Calculated properties

polar Pca2₁ phase of Hf0.5Zr0.5O2 with 3.12 cat.% Be and compensating vacancies on 1.56% of O sites, (111)-oriented film at +2% epitaxial strain, biaxial, one Zr16Hf15BeO63 special quasirandom structure, uniform switching through the t-phase
functional: r2SCAN
remark: not checked against measurements
switching barrier Eb: 33.6 meV per formula unit
energy of the polarization-reversed state with respect to the starting state, for a fixed dopant arrangement: 23.6 meV per formula unit
Ps = ΔP/2 along the c axis: 37.3 μC/cm²

polar Pca2₁ phase of HfO2 with 6.25 cat.% Gd and compensating vacancies on 1.56% of O sites, (111) film with εxx = εyy = +3% in the film plane, one Hf30Gd2O63 SQS supercell, homogeneous reversal via space group Pbcm, O atoms traversing the cation planes
functional: r2SCAN+rVV10
remark: not checked against measurements
switching barrier Eb: 180.3 meV per formula unit
energy of the polarization-reversed state with respect to the starting state, for a fixed dopant arrangement: -3.2 meV per formula unit
Ps = ΔP/2 along the c axis: 74.0 μC/cm²
out-of-plane spontaneous polarisation: 41.6 μC/cm²

Pca2₁ HfO2 with Si on 3.12% and Ti on 3.12% of the cation sites, 0 GPa, one Hf30SiTiO64 quasirandom supercell, spatially uniform +P to −P switching, cross-plane oxygen motion through Pbcm
functional: PBEsol
remark: not checked against measurements
switching barrier Eb: 168.4 meV per formula unit
energy of the polarization-reversed state with respect to the starting state, for a fixed dopant arrangement: -0.3 meV per formula unit
Ps = ΔP/2 along the c axis: 73.8 μC/cm²

germanium-doped wurtzite Zn0.67Mg0.33O (4.17% of the cation sites) with 4.17% compensating cation vacancies, cell relaxed to zero stress, single Zn28Mg16Ge2O48 SQS, lowest-energy polarization inversion path found with no imposed uniformity, 48 f.u.
functional: r2SCAN
remark: not checked against measurements
switching barrier Eb: 25.5 meV per formula unit

(Mg, Zr)-codoped w-AlN with Mg on 16.7% and Zr on 16.7% of cation sites, (0001) film, biaxial strain ε = -2%, one Al32Mg8Zr8N48 quasirandom cell, lowest-lying unconstrained +P to −P path found, 48 f.u.
functional: HSE06 on r2SCAN+rVV10 geometries
remark: not checked against measurements
switching barrier Eb: 65.9 meV per formula unit

wurtzite AlN with Zn on 16.7% of the cation sites and Si on 16.7% of the cation sites, (0001) film at +2% biaxial strain, one quasi-random Al32Zn8Si8N48 cell, lowest unconstrained path found for polarization reversal in 48 formula units
functional: r2SCAN
remark: not checked against measurements
switching barrier Eb: 86.0 meV per formula unit

Pca2₁ ZrO2 with Ge on 3.12% and Ti on 3.12% of the cation sites, cell relaxed to zero stress, single Zr30GeTiO64 SQS, lowest-energy polarization inversion path found with no imposed uniformity, 32 f.u.
functional: LDA
remark: not checked against measurements
switching barrier Eb: 14.5 meV per formula unit

polar Pca2₁ phase of HfO2 with 6.25 cat.% Y and compensating vacancies on 1.56% of O sites, (001) film with εxx = εyy = +1% in the film plane, one Hf30Y2O63 SQS supercell, homogeneous reversal via space group Pbcm, O atoms traversing the cation planes
functional: r2SCAN
remark: not checked against measurements
switching barrier Eb: 181.4 meV per formula unit
energy of the polarization-reversed state with respect to the starting state, for a fixed dopant arrangement: 3.6 meV per formula unit
Ps = ΔP/2 along the c axis: 69.7 μC/cm²

polar orthorhombic ZrO2 (space group Pca2₁), (011)-oriented film at -2% biaxial strain, lowest unconstrained polarization-switching path found for 32 formula units
functional: r2SCAN+rVV10
remark: not checked against measurements; the path passes a structure below both polar states
switching barrier Eb: 19.4 meV per formula unit

polar Pca2₁ phase of ZrO2 with 6.25 cat.% Sr and compensating vacancies on 3.12% of O sites, (001) film, biaxial strain ε = 0%, one Zr30Sr2O62 quasirandom cell, lowest-lying unconstrained +P to −P path found, 32 f.u.
functional: LDA
remark: not checked against measurements
switching barrier Eb: 24.5 meV per formula unit

Pca2₁ ZrO2 with Zn on 6.25% and Mo on 6.25% of the cation sites, all stresses relaxed to zero, one SQS model Zr28Zn2Mo2O64, homogeneous (not domain-wall) switching with polar and spacer layers swapped
functional: r2SCAN+rVV10
remark: not checked against measurements
switching barrier Eb: 24.3 meV per formula unit
energy of the polarization-reversed state with respect to the starting state, for a fixed dopant arrangement: 11.5 meV per formula unit
Ps = ΔP/2 along the c axis: 46.2 μC/cm²

Pca2₁ HfO2 with La on 3.12% and V on 3.12% of the cation sites, 0 GPa, one Hf30LaVO64 quasirandom supercell, spatially uniform +P to −P switching, cross-plane oxygen motion through Pbcm
functional: PBEsol
remark: not checked against measurements
switching barrier Eb: 149.5 meV per formula unit
energy of the polarization-reversed state with respect to the starting state, for a fixed dopant arrangement: -1.4 meV per formula unit
Ps = ΔP/2 along the c axis: 71.5 μC/cm²